Formula, System, Functional, Remark, "Vertical transition level relative to the a-In2O3 valence band maximum, q = -1 → 0 [eV]", Franck-Condon relaxation energy in charge state 0 after the vertical transition from -1 [eV], "Offset ΔQ of the potential energy minima in the configuration coordinate diagram, 0/-1 [amu^½ Å]"
interstitial hydrogen near the interface between amorphous HfO2 and the underlying amorphous In2O3, "on the a-In2O3 side, 6.8 Å from interface 2, bonds: 1 O at charge +1, 2 In at charge -1", HSE, one site in one model; a metastable level; not converged with the cell's size; its depth differs with its charge; this method missed its lab check; includes rebonding, 0.30, 1.47, 18.0